At the G0W0@ωB97X-D3(BJ)//ωB97X-D3(BJ) level, gaseous Cu(MeCp)2 (name: bis(methylcyclopentadienyl)copper) (remark: not checked against measurements) shows a binding energy of occupied level 31 (counted from the highest, with levels of like energy grouped) of 17.3 eV, a binding energy of occupied level 32 (counted from the highest, with levels of like energy grouped) of 17.8 eV, a binding energy of occupied level 33 (counted from the highest, with levels of like energy grouped) of 21.0 eV, a binding energy of occupied level 34 (counted from the highest, with levels of like energy grouped) of 22.1 eV, a binding energy of occupied level 35 (counted from the highest, with levels of like energy grouped) of 23.6 eV and a binding energy of occupied level 36 (counted from the highest, with levels of like energy grouped) of 26.5 eV. According to G0W0@ωB97X-D3(BJ)//ωB97X-D3(BJ), gaseous Ir(C5Me5)(cod) (name: (1,5-cyclooctadiene)(pentamethylcyclopentadienyl)iridium) (remark: not checked against measurements) has a binding energy of occupied level 31 (counted from the highest, with levels of like energy grouped) of 23.7 eV, a binding energy of occupied level 32 (counted from the highest, with levels of like energy grouped) of 24.3 eV, a binding energy of occupied level 33 (counted from the highest, with levels of like energy grouped) of 25.2 eV and a binding energy of occupied level 34 (counted from the highest, with levels of like energy grouped) of 27.0 eV. At the G0W0@ωB97X-D3(BJ)//ωB97X-D3(BJ) level, gaseous InMe(hfac) (name: (hexafluoroacetylacetonato)(methyl)indium) (remark: not checked against measurements) shows a binding energy of occupied level 31 (counted from the highest, with levels of like energy grouped) of 32.8 eV, a binding energy of occupied level 32 (counted from the highest, with levels of like energy grouped) of 38.5 eV and a binding energy of occupied level 33 (counted from the highest, with levels of like energy grouped) of 41.0 eV.